Q: What does AM05 give for YAlSe3 (space group R-3c) (remark: doubtful: it includes the strain energy of another functional's geometry)?
A: The ΔEf is -1.23 eV per atom.

Q: What does PET-OMAD-S (machine-learned potential) give for orthorhombic Ta4Si3Ge (space group Pmmm)?
A: The Hill shear modulus is 68.30 GPa and the VRH-averaged elastic modulus E is 182.0 GPa.

Task: estimate the AM05 result for orthorhombic HfSiO4 (hafnium orthosilicate) (space group Ima2) (remark: doubtful).
Answer: hole effective mass (harmonic mean over directions) 2.056 m0

Task: estimate the DFT-PBE result for La2Ag3Pd3Al4 (space group Amm2).
Answer: mean atomic volume 19.6 Å3/atom

Q: What does DFT-PBEsol give for WC-type niobium mononitride (under uniaxial strain of +2% in the [1-100] direction)?
A: The ⟨ε⊥⟩ is -0.438 %.

Q: What does DFT-PBEsol give for LiAg3H4F8 (space group R-3m) (at 6 GPa) (remark: doubtful)?
A: The hole effective mass (harmonic mean over directions) is 7.672 m0.

Q: What does PW91 give for trigonal HfSnS4 (space group P-3m1) (+1.2% (0001) biaxial strain)?
A: The computed minimum direct energy gap is 1.656 eV.

Q: What does PET-MAD-S 1.6 (machine-learned potential) give for rhombohedral LiBiBr6 (space group R-3) (remark: without LO-TO splitting)?
A: The ω_max(Γ) is 208 cm-1.